Computed values

With rev-vdW-DF2, we obtain for I(ads) on Rh(111) precovered with acac (C5H7O2) at 1.9 ligands/nm² (1.57 nm² cell, acac: acetylacetonate) a Bader charge on the adsorbate (net) of -0.01 e, a ΔΦ_ads of -0.06 eV and a highest harmonic vibrational frequency of the adsorbate of 127 cm^-1.
With r2SCAN-D4//ωB97X-D3(BJ), we obtain for PH(NiPr2)⁻ formation by electron attachment to gas-phase PH2(NiPr2) with loss of a neutral hydrogen atom (remark: not checked against measurements) a thermochemical threshold at 0 K of 2.33 eV.
Calculations on an O atom (bonded to 1 In and 2 Ga at 1.81 to 2.13 Å) in amorphous In-Ga-O with In:Ga = 3:1 (defect-free quenched configuration #8) with HSE06 on r2SCAN geometries (remark: such values missed their lab check; a learned potential made the glass) yield a C_Q(¹⁷O) of 6.33 MHz.
With DFT (r2SCAN), we obtain for Sn diffusion by exchange with a vacancy in molybdenum monocarbide (P-6m2, #187) (substitutional on the Mo site, paired with V_Mo) (remark: not checked against measurements; the host rearranges differently round the pair and the lone vacancy) a solute–vacancy binding energy (positive = attractive) of 0.98 eV.
With r2SCAN ΔSCF on r2SCAN+rVV10 geometries, we obtain for a C atom (in C14H20HfO; bonded to 3 C, and to Mo of the surface) of reacted Hf(MeCp)2Me(OMe) (rearranged) on Mo(110) (clean surface) (θ = 0.65 nm⁻²) (remark: its lab check passed, but had no case like this; other products may be lower) a C 1s BE (vs. EF, one-point calibration to experiment) of 283.94 eV.
Calculations on a C atom (bonded to 3 H and O; C-O 1.44 Å) of intact adsorbed SiPh(OMe)3 on amorphous Al2O3 surface with OH at an areal density of 7.2 nm⁻² (θ = 0.45 nm⁻²) with PBEsol ΔSCF on r2SCAN+rVV10 geometries (remark: its lab check passed, but had no case like this; one small patch, and a learned potential made the glass; the surface is metastable, as it has a lower form) yield an EB(C 1s) (adsorbate-free surface E_vac = 0, calibrated to one experimental line) of 291.88 eV.
Calculations on the 16 O atoms (those within 4 Å of the defect) at an O vacancy with one H 2.6 Å away (charge -1; as H on metal; the missing O was bonded to 3 In; the metals nearest to the vacant site are In at 1.5 Å, In at 2.0 Å, In at 2.3 Å, Ga at 3.1 Å and Zn at 3.2 Å) in non-crystalline In–Ga–Zn oxide with [In]:[Ga]:[Zn] = 2:3:1 with DFT (r2SCAN) (remark: not checked against measurements; a learned potential made the glass; metals trap two of the electrons, and in HSE06 such forms are almost never as stable as charge +1; without the cell's charged background, about 0.2 eV higher per unit of positive charge) yield an average defect-induced change in the initial-state O 1s binding energy of the same atoms of -0.09 eV.
With ωB97M-V//ωB97X-D3(BJ), we obtain for the gas-phase dissociative electron attachment e⁻ + BCpMe2 → BCpMe + CH3⁻ (remark: not checked against measurements) a thermochemical threshold at 0 K of 4.02 eV.
With r2SCAN-D4//ωB97X-D3(BJ), we obtain for the gas-phase dissociative ionization e⁻ + IrCp(NCMe) → IrCp⁺ + MeCN + 2 e⁻ (NCMe: acetonitrile) (remark: not checked against measurements) a thermochemical threshold at 0 K of 9.80 eV.
Calculations on Ta(CH2)(CH3)* → Ta(CH3)* + CH2* on the N-terminated ε-TaN(10-11) surface with RPBE//rev-vdW-DF2 yield an activation energy from the adsorbed reactant of 0.44 eV.
With DFT (r2SCAN), we obtain for a Zn atom (bonded to 5 O; to 4 O without the defect; 3.08 Å from the defect) at an O vacancy with one H 2.6 Å away (charge -1; as H on metal; the missing O was bonded to 1 In and 2 Ga; the metals nearest to the vacant site are Ga at 1.4 Å, In at 1.9 Å, Ga at 2.1 Å, Zn at 3.1 Å and Ga at 3.4 Å) in non-crystalline In–Ga–Zn oxide with [In]:[Ga]:[Zn] = 1:4:1 (remark: such values missed their lab check; a learned potential made the glass; metals trap two of the electrons, and in HSE06 such forms are almost never as stable as charge +1) a ⁶⁷Zn NQCC (C_Q) of 15.5 MHz and an asymmetry parameter η of the electric field gradient tensor of 0.78.
With DFT (r2SCAN), we obtain for an In atom (bonded to 6 O; 3.85 Å from the defect) at an O vacancy holding one H (charge -1; as H on metal; the missing O was bonded to 1 In and 2 Zn; nearest metals Zn at 1.8 Å, Zn at 2.0 Å, In at 2.1 Å, In at 3.3 Å and Ga at 3.4 Å) in non-crystalline In–Ga–Zn oxide with [In]:[Ga]:[Zn] = 3:1:2 (remark: such values missed their lab check, which had only other elements; a learned potential made the glass; it may ionize in a larger cell; metals trap two of the electrons, and in HSE06 such forms are almost never as stable as charge +1) a ¹¹⁵In NQCC (C_Q) of -195 MHz and an asymmetry parameter η of the electric field gradient tensor of 0.68.